{"formula": "cleavage of the Si–O bond in SiF3-OSi(CH3)3 (a model cluster for a silylated oxide or low-k dielectric) by aqueous HF2⁻", "case": "microsolvated by 3 extra waters, 1 mol/L etchant, associative route", "xc": "ωB97M-V/SMD//B3LYP-D4", "remark": "this method missed its lab check; rough, as its top isn't a saddle", "ΔG‡ component at 25 °C from the electronic energy in vacuum [kJ mol⁻¹]": -44.0, "implicit solvation contribution to the free energy barrier at 25 °C [kJ mol⁻¹]": 13.0, "contribution of the zero-point energy change to the free energy of activation at 25 °C [kJ mol⁻¹]": 6.8, "ΔH_therm contribution to ΔG‡(25 °C) [kJ mol⁻¹]": 2.2, "entropic barrier −TΔS‡ at 25 °C [kJ mol⁻¹]": 52.2}
{"formula": "(103) twin interface in TiSi2 (C54 structure)", "case": "with a the shortest axis and c the longest", "xc": "r2SCAN", "remark": "not checked against measurements", "separation work [J/m2]": 3.26}
{"formula": "reduced-density amorphous InGaZnO4 (ρ = 4.75 g cm⁻³)", "case": "Ga atom (bonded to 4 O at 1.83 to 1.87 Å) (the higher in coupling of 2 such), quenched structure 5, no defects", "xc": "HSE06 on r2SCAN geometries", "remark": "such values missed their lab check; a learned potential made the glass", "gallium-71 quadrupolar coupling C_Q [MHz]": 8.1}
{"formula": "the reaction Hf(N(CH3)2)* → Hf* + N(CH3)2* on Si-terminated HfSi(210) (axes b < c < a)", "xc": "optB88-vdW//rev-vdW-DF2", "remark": "this method puts whole depositions too far uphill", "reaction energy at infinite separation of the adsorbed species [eV]": 1.01}
{"formula": "Ru(0001) with 1 ML of H in fcc sites", "case": "surface Ru atom (bonded to 2 H and 9 Ru, and to C of the adsorbate; level with the adsorbate-free surface's top heavy atom; one of 3 alike) beside intact adsorbed CH2, adsorption density 0.99 nm⁻²", "xc": "RPBE ΔSCF on r2SCAN+rVV10 geometries", "remark": "a bond of the surface opens", "Ru 3d5/2 core-level binding energy relative to EF (calibrated against one experimental peak) [eV]": 279.92, "Ru 3d5/2 core-level shift with respect to the substrate line [eV]": -0.08}
{"formula": "reaction Al(MeCp)(CH3)2* → Al(MeCp)(CH3)* + CH3* on Al/Sc-terminated Al3Sc(111)", "xc": "harmonic transition-state theory on optB88-vdW//rev-vdW-DF2", "remark": "the same calculation in rev-vdW-DF2 missed its lab check on barriers", "log10 of the rate constant of the forward reaction in s⁻¹ at 200 °C": 7.2, "log10 of the rate constant of the forward reaction in s⁻¹ at 300 °C": 8.1, "log10 of the rate constant of the forward reaction in s⁻¹ at 400 °C": 8.7, "300 °C reverse rate constant per site at unit coverages, log10(k/s⁻¹)": 8.5, "log10 of the reaction probability per incident gas molecule at 300 °C": 0.0}
{"formula": "pyridine adsorbed on amorphous HfO2 with 6.7 F per nm²", "case": "molecularly adsorbed at 0.84 per nm²", "xc": "r2SCAN+rVV10", "remark": "one small patch, and a learned potential made the glass; the surface is metastable, as it has a lower form", "Q_Bader(adsorbate), net [e]": 0.07, "E_vac(after adsorption) − E_vac(before adsorption) [eV]": -0.68}
{"formula": "Au", "sg": "Fm-3m", "case": "cleavage fracture on a (111) plane decorated with In_Au substitutional defects, In at the cleaved surface after relaxation, In areal density 3.39 nm⁻², i.e. 1 per 4 in-plane primitive cells, uncharged cell, interlayer spacing 2.38 Å at the cut", "xc": "r2SCAN", "work function Φ (of the face with In) [eV]": 4.83}
{"formula": "beta-Si3N4", "case": "nitrogen self-interstitial, spin magnetic moments of 1 and 0 μB in charge states -2 and -3, respectively, metastable in charge state -3", "xc": "r2SCAN", "remark": "one charge is never the lowest (negative U); one vibration describes it poorly; such values missed their lab check", "S (q = -2, from the q = -3 geometry)": 33, "effective phonon energy at charge -2, -2/-3 configuration coordinate [meV]": 39, "S (q = -3, from the q = -2 geometry)": 32, "effective phonon energy at charge -3, -2/-3 configuration coordinate [meV]": 62}
{"formula": "MoCl on the (110) surface of molybdenum precovered with 6.2 iodine atoms per nm²", "case": "A = 1.12 nm²", "xc": "r2SCAN+rVV10//rev-vdW-DF2", "remark": "the same calculation in rev-vdW-DF2 missed its lab check on clean surfaces", "formation energy relative to Mo(s), HCl(g) and H2(g) [eV]": -0.15, "adsorption energy penalty vs. the clean surface (positive = weaker binding) [eV]": 0.66}
{"formula": "Ba-substituted perovskite SrTiO3 (4 Ba on Sr sites per 8 formula units)", "case": "one quasi-random cell, (001) film clamped to the lattice of SrMoO3, space group Cc, pseudocubic axes a ≤ b, single domain at 0 K and fixed strain", "xc": "r2SCAN+rVV10 with PBEsol's Born charges and ε∞", "remark": "this method missed its lab check; for one orientation of the dopants; seems to include a switch that may be irreversible; the cell is polar, so this may be a frozen ferroelectric's response; r2SCAN+rVV10 missed a lab check of how strain shifts anatase's soft mode; omits the quantum motion that keeps real SrTiO3 non-polar", "out-of-plane induced polarization at 1 MV/cm (softer sense) [μC/cm2]": 32.82, "out-of-plane energy storage density at 1 MV/cm (softer polarity) [J/cm³]": 4.36}
{"formula": "NaTl", "sg": "Fd-3m", "case": "r2SCAN structure", "xc": "r2SCAN", "remark": "the lattice has imaginary phonons at 295 K in one or more functionals", "Fermi velocity averaged over the Fermi surface [×10⁵ m/s]": 7.90}
{"formula": "In2O3:H (Ia-3, [H] = 9.5×10²⁰ cm⁻³, 2.08% of O sites)", "case": "without spin-orbit coupling, periodic arrangement of neutral dopant atoms, undoped bulk r2SCAN cell dimensions", "xc": "HSE06 on r2SCAN geometries", "remark": "not checked against measurements", "ratio of doped to pristine band group velocity at the Fermi level, with supercell folding corrected for": 0.91, "band-unfolding weight on the Fermi surface [%]": 91, "proportion of the band's wavefunction weight on H sites at E = EF [%]": 0.8, "host band weight on the substitution site before doping (at the Fermi surface) [%]": 1.0}
{"formula": "layered hexagonal (held flat) GaN with Lu on 16.7% of the cation sites", "case": "clamped to the wurtzite phase's (0001) plane at +3% biaxial strain, one quasi-random Ga40Lu8N48 cell", "xc": "r2SCAN", "remark": "not checked against measurements", "a [angstrom]": 3.371, "c-axis lattice constant [angstrom]": 4.803}
{"formula": "intermediate minimum along the reaction coordinate for Si–N scission by HF in the water-solvated SiCN model cluster Si(OH)3-N(CH3)2", "case": "3 further explicit waters, etchant at 1 mol/L, associative path; at this point: adduct", "xc": "B3LYP-D4/C-PCM", "distance between the central Si and the leaving N [angstrom]": 1.973, "silicon–fluorine distance in the new bond [angstrom]": 1.717, "∠(new bond, bond to LG) [deg]": 180}
{"formula": "hexagonal GaN", "case": "substitutional zirconium on the gallium site, growth conditions chosen to minimise the dopant's formation energy, chemical potentials of -2.61 eV (Zr) and 0 eV (Ga) referenced to the elements", "xc": "r2SCAN with HSE06 band edges", "remark": "not checked against measurements", "formation energy (charge +1, Fermi level at VBM) [eV]": -0.89, "formation energy with the Fermi level at midgap [eV]": 0.72}
{"formula": "TiN", "sg": "Fm-3m", "case": "freestanding [110]-oriented nanowire, 0.98 nm in diameter,, 24 atoms per unit cell, composition Ti12N12, T = 300 K, transport along the wire axis", "xc": "RPBE on rescaled r2SCAN geometries", "remark": "not checked against measurements; a lower magnetic state may have been missed; very sensitive to the Fermi level", "G_ball [G₀]": 3.61, "ballistic conductance normalised to cross-sectional area [×10¹⁵ S/m²]": 0.361, "ballistic G/A as a fraction of the bulk value": 0.293, "(σ/τ)/(σ/τ)_bulk at equal constant τ": 0.125, "ballistic conductance fraction max(G↑, G↓)/(G↑ + G↓) [%]": 50}
{"formula": "SiBr2Cl2 adsorbed on Si-terminated tetragonal WSi2(112)", "xc": "detailed balance with unit sticking on rev-vdW-DF2", "remark": "this method missed its lab check on binding energies", "desorption rate constant at 200 °C, log10(k/s⁻¹)": 12.4, "desorption rate constant at 300 °C, log10(k/s⁻¹)": 13.1, "desorption rate constant at 400 °C, log10(k/s⁻¹)": 13.6}
{"formula": "amorphous In-Ga-Zn-O (In:Ga:Zn = 5:1:3)", "case": "In atom (with a share of the trapped electrons; neighbours O at 2.06, 2.17, 2.30 and 2.39 Å; nearest metal In at 2.92 Å; 1.68 Å from the defect) at an O vacancy (charge 0; the missing O was bonded to 3 In and 1 Zn; nearest metals In at 1.7 Å, In at 1.8 Å, In at 2.7 Å, Zn at 2.7 Å and In at 3.6 Å)", "xc": "r2SCAN ΔSCF", "remark": "not checked against measurements; a learned potential made the glass", "ΔBE(In 3d) relative to the In mean in the defect-free film [eV]": 0.03}
{"formula": "gaseous AlF(NH2)⁻", "case": "singlet, anion of: amidofluoroaluminium", "xc": "ωB97X-D3(BJ)", "d(Al–F) [angstrom]": 1.745, "d(Al–N) [angstrom]": 1.851, "angle between the Al–F and Al–N bonds [deg]": 99}
{"formula": "monoclinic ZrO2", "sg": "P21/c", "case": "oxygen vacancy adjacent to substitutional nitrogen on the oxygen site, at the energy minimum of the migration path", "xc": "PBEsol", "remark": "a rival form or path lies close; not checked against measurements", "relaxation volume at charge -1, Fermi level at the top of the valence band [Å³]": 2.2, "V_rel (q = -1, EF = CBM) [Å³]": 1.2}
{"formula": "adsorbed SiH2 on hydroxylated alpha-Al2O3(0001), 15.3 bridging OH/nm²", "case": "molecularly adsorbed at 0.73 per nm²", "xc": "r2SCAN+rVV10", "remark": "not checked against measurements", "adsorption energy (negative if bound) [eV]": -1.99}
{"formula": "monoclinic As2Se3", "case": "substitutional germanium on the selenium site, 4e position, CN = 2 (As), average neighbour distance 2.43 Å", "xc": "r2SCAN+rVV10 with HSE06 band edges", "E_ZPL (hole capture, initial charge -1) [eV]": 1.14, "reorganisation energy λ for hole capture by a centre of charge -1 [eV]": 0.60, "average phonon energy for hole capture in charge state -1 [meV]": 7, "lower limit of the Huang-Rhys parameter for hole capture at q = -1": 79.8, "ΔEb (classical, nonradiative hole capture, q = -1) [eV]": 0.12, "emission FWHM at 300 K for hole capture in charge state -1 [eV]": 0.42}
{"formula": "bixbyite In2O3", "sg": "Ia-3", "case": "hydrogen in an interstitial position adjacent to substitutional carbon on the oxygen site, charge +1, atom: O with 1 C at 1.50 Å and 2 In at 2.19 to 2.21 Å, 1.5 Å from the defect", "xc": "r2SCAN", "net Bader charge on O in the ground state [e]": -1.18, "O Bader charge variation ΔQ with respect to the perfect lattice [e]": 0.11}